r²SCAN gives the (001) surface of Pt3Ge2Si2 (C2/m) (5.0 Å film) (remark: doubtful) a density of states within about 0.2 eV of the Fermi level of 0.569 states/eV per atom. GGA-PBEsol gives Si_Al (site 1 of 2) in AlGa2P3 (Pm) (sublattice concentration 1/4) a substitution energy of 1.57 eV. GGA-PBEsol gives Ag_Cu (site 1 of 2) in Cu3Rh (I4/mmm) (sublattice concentration 1/24) a density of states within about 0.4 eV of the Fermi level of 0.889 states/eV per atom. r²SCAN gives the (11-20) facet of HfBe2 (P6/mmm) (thickness t = 7.5 Å) a surface energy of 2.75 J/m2. GGA-PBEsol gives the (001) facet of tin monosulfide (SnS) (P4/nmm) (thickness t = 17.2 Å) (remark: doubtful: the reference from which the result counts may be unsound) a surface energy of 0.14 J/m2. GAM predicts that Bi_Mo in molybdenum mononitride (MoN) (P3m1) (sublattice concentration 1/18) (remark: doubtful: it includes the strain energy of another functional's geometry) has a substitution energy of 3.63 eV. HSE predicts that the (110) facet of MnK2H6 (Fm-3m) (thickness t = 11.4 Å) has a surface energy of 0.20 J/m2. GGA-PBEsol gives Mn_Co in NiCoY2B2N2 (P-4m2) (sublattice concentration 1/4) a density of states within about 0.4 eV of the Fermi level of 0.280 states/eV per atom. GGA-PBEsol gives AlCu4Ti (Cmmm) a volume of 12.6 Å³/atom. r²SCAN gives O_S in GaAg2CaS4 (I-42m) (sublattice concentration 1/16) a lattice constant a of 6.819 Å, a lattice constant c of 7.045 Å, a mean distance from the doped site to its 3 nearest neighbours of 2.159 Å and a change in volume per atom of -2.079 %. HSE12 gives Ag substituting for Al in V3Al (Pm-3n) (25% Ag) a density of states within about 0.4 eV of the Fermi level of 0.580 states/eV per atom, a spin polarisation near the Fermi level of -0.76 %, a net spin moment of the cell of 5.946 μB and a largest spin moment on one atom of 0.390 μB. r²SCAN predicts that the (010) surface of Y4ZnGa3 (Imm2) (10.7 Å film) has a calculated band gap of 0.00 eV. mBEEF gives neutral V_Nb (site 2 of 3) in Nb3Zr3C2N4 (P4mm) (pure-element reservoirs, 48-atom supercell) (remark: doubtful: it includes the strain energy of another functional's geometry) a formation energy of 3.00 eV. mBEEF predicts that the (010) facet of In5Hf6Sb (Cmmm) (thickness t = 19.8 Å) (remark: doubtful: it includes the strain energy of another functional's geometry) has a surface energy of 1.31 J/m2. GGA-PBEsol predicts that PdLaSi (I41md) has a density of states within about 0.4 eV of the Fermi level of 0.671 states/eV per atom. DFT-LDA gives Cl substituting for S (site 3 of 7) in TaW3S7Te (P1) (1 in 14) (remark: doubtful: it includes the strain energy of another functional's geometry) a substitution energy of -0.35 eV. r2SCAN+D3(BJ)-ATM gives AlV5 (Cmmm) a volume of 13.4 Å³/atom. TM predicts that the (010) facet of ZrHf2Sc3N6 (C2/m) (thickness t = 9.5 Å) (remark: doubtful: the k-mesh, or the interpolation on it, may be too coarse) has a work function of 3.04 eV. GGA-PBEsol gives the (001) surface of TaTi2O6 (P42/mnm) (17.9 Å film) a largest spin moment on one atom of 0.000 μB. r²SCAN predicts that the (11-20) facet of ZnCdMg2Te4 (R3m) (thickness t = 11.2 Å) has an electron affinity of 3.34 eV. HSE predicts that the (001) facet of silver sulfite (Ag2SO3) (P21/c) (thickness t = 4.7 Å) has a mean distance to the nearest neighbour of 1.735 Å, a distance between the film's outermost nuclei of 4.325 Å and a shortest distance between two atoms of 1.471 Å. SevenNet-l3i5 (machine-learned potential) predicts that the (010) facet of Ga5Co2La (Immm) (thickness t = 10.2 Å) has a surface energy of 1.02 J/m2. PET-OMat-S (machine-learned potential) predicts that the (11-20) facet of Zn6Ir2Mg (R-3m) (thickness t = 10.9 Å) has a surface energy of 0.94 J/m2. GGA-PBEsol predicts that In_Ni in rutile-type nickel fluoride (sublattice concentration 1/8) (remark: doubtful: the moment doesn't fit the electron count, so bands are partly filled on this k-mesh) has a net spin moment of the cell of 1.499 μB and a largest spin moment on one atom of 1.553 μB.